Computed values

Fe₅Nb(PO₄)₆ (P1, no. 1) by r²SCAN+U → elastic tensor component C24 -6.0 GPa, elastic tensor component C25 0.7 GPa, elastic tensor component C26 -22.6 GPa, elastic tensor component C34 -13.0 GPa, elastic tensor component C35 -19.3 GPa, elastic tensor component C36 -4.8 GPa